Calculated properties

formula  system  method  remark  net Mo deposition per ALD cycle at 400 °C [atoms/nm²]
MoH2(EtCp)2/O3 thermal ALD process for Mo on Mo(110)  doses: 10 Pa for 2 s then 100 Pa for 10 s, with 5 s purges  a mean-field microkinetic model on optB88-vdW//rev-vdW-DF2 (worse than guessing on published processes)  this model missed its lab check; the precursor already loosens a ligand as it lands; the model has no sink for the precursor's carbon, so any that stays limits growth; saturation is unsure, as dense layers rebuild the surface; self-limited growth, with solid MoO2 favoured  1.1